Calculated properties

Calculations on Ti5WRu4 (P4/mmm) with HSE12 yield a calculated band-gap energy of 0.00 eV.
With PBEsol, we obtain for Hf2Se3(010) surface (C2/c) (22.3 Å thin film) a workfunction of 4.08 eV.